{"compound": "Zr4RuRh", "space_group": "P4/mmm", "system": "(110) surface, 9.3 Å film", "method": "PBEsol", "density of states within about 0.2 eV of the Fermi level [states/eV per atom]": 0.951}
{"compound": "HfTaS3Se", "space_group": "Pm", "system": "freestanding sheet, 2-layer slab", "method": "optB88-vdW", "density of states within about 0.2 eV of the Fermi level [states/eV per atom]": 0.386}
{"compound": "V4Al5(001)", "space_group": "I4/mmm", "system": "slab thickness = 3.5 Å", "method": "v2-sregTM", "density of states within about 0.2 eV of the Fermi level [states/eV per atom]": 1.121}
{"compound": "Y4PdZn2Al(10-10)", "space_group": "R-3m", "system": "slab thickness = 4.3 Å", "method": "r2SCAN", "density of states within about 0.2 eV of the Fermi level [states/eV per atom]": 1.118}
{"compound": "Hf2Ti3Ge4(010)", "space_group": "P21/c", "system": "slab thickness = 10.3 Å", "method": "EV93", "density of states within about 0.2 eV of the Fermi level [states/eV per atom]": 0.743}
{"compound": "ZrAg4", "space_group": "I4/m", "system": "(110) surface, 9.2 Å film", "method": "PBEsol", "density of states within about 0.2 eV of the Fermi level [states/eV per atom]": 0.599}
{"compound": "CrRh2(10-10)", "space_group": "P63/mmc", "system": "slab thickness = 9.2 Å", "method": "PBEsol", "remark": "doubtful", "density of states within about 0.2 eV of the Fermi level [states/eV per atom]": 1.093, "spin polarisation near the Fermi level [%]": 6.68, "largest spin moment on one atom [μB]": 1.862}
{"compound": "Hf3Mn2Pd(110)", "space_group": "P4/mmm", "system": "slab thickness = 9.0 Å", "method": "HSEsol", "density of states within about 0.2 eV of the Fermi level [states/eV per atom]": 0.456, "spin polarisation near the Fermi level [%]": 4.90}
{"compound": "V8Pt(101)", "space_group": "I4/mmm", "system": "slab thickness = 11.4 Å", "method": "PBEsol", "density of states within about 0.2 eV of the Fermi level [states/eV per atom]": 1.112}
{"compound": "YScCu2", "space_group": "P4/mmm", "system": "(110) surface, 7.0 Å film", "method": "r2SCAN", "density of states within about 0.2 eV of the Fermi level [states/eV per atom]": 0.877}
{"compound": "Y3Cu(110)", "space_group": "P4/mmm", "system": "slab thickness = 7.3 Å", "method": "r2SCAN", "density of states within about 0.2 eV of the Fermi level [states/eV per atom]": 1.631}
{"compound": "Mg6Ir2Rh(10-10)", "space_group": "P-3m1", "system": "slab thickness = 7.8 Å", "method": "r2SCAN", "density of states within about 0.2 eV of the Fermi level [states/eV per atom]": 0.356}
{"compound": "Sc2ZrN3", "space_group": "Immm", "system": "(001) surface, 9.5 Å film", "method": "MS-B86bl", "density of states within about 0.2 eV of the Fermi level [states/eV per atom]": 0.300}
{"compound": "Mg6Bi2N", "space_group": "Fm-3m", "method": "HSE06", "density of states within about 0.2 eV of the Fermi level [states/eV per atom]": 0.277}
{"compound": "Ti7Sn4", "space_group": "R-3m", "system": "(10-11) surface, 14.3 Å film", "method": "r2SCAN-L", "density of states within about 0.2 eV of the Fermi level [states/eV per atom]": 1.080}
{"compound": "Sc2CuSe(110)", "space_group": "Cmcm", "system": "slab thickness = 10.8 Å", "method": "HISS", "density of states within about 0.2 eV of the Fermi level [states/eV per atom]": 0.442}
{"compound": "CaHg", "system": "thin (110)-oriented layer, around 10 Å in thickness", "method": "PBEsol+D3", "density of states within about 0.2 eV of the Fermi level [states/eV per atom]": 0.746}
{"compound": "PdNi", "system": "thin (11-20)-oriented layer, roughly 8 Å in thickness, outermost Pd sites occupied by Ru", "method": "HSE06", "density of states within about 0.2 eV of the Fermi level [states/eV per atom]": 0.252, "spin polarisation near the Fermi level [%]": -24.28, "largest spin moment on one atom [μB]": 2.248}
{"compound": "HfTiN2", "space_group": "P63/mmc", "system": "(11-20) surface, 7.7 Å film", "method": "rev-vdW-DF2", "density of states within about 0.2 eV of the Fermi level [states/eV per atom]": 0.437}
{"compound": "Pt5Ag4", "space_group": "I4/mmm", "system": "(100) surface, 8.5 Å film", "method": "r2SCAN+SOC", "density of states within about 0.2 eV of the Fermi level [states/eV per atom]": 0.855}
{"compound": "CrMn2Co", "space_group": "P4/mmm", "system": "(110) surface, 6.0 Å film", "method": "optPBE-vdW", "remark": "doubtful", "density of states within about 0.2 eV of the Fermi level [states/eV per atom]": 0.941, "spin polarisation near the Fermi level [%]": -0.69, "largest spin moment on one atom [μB]": 2.801}
{"compound": "MoNi2(11-20)", "space_group": "P6/mmm", "system": "slab thickness = 10.1 Å", "method": "GAM", "density of states within about 0.2 eV of the Fermi level [states/eV per atom]": 1.240}
{"compound": "PdZrSb2", "space_group": "P4/nmm", "system": "(100) surface, 8.5 Å film", "method": "vdW-DF3-opt2", "density of states within about 0.2 eV of the Fermi level [states/eV per atom]": 0.741}
{"compound": "ScZrSnC(11-20)", "space_group": "P-6m2", "system": "slab thickness = 8.3 Å", "method": "HSE03", "density of states within about 0.2 eV of the Fermi level [states/eV per atom]": 0.493}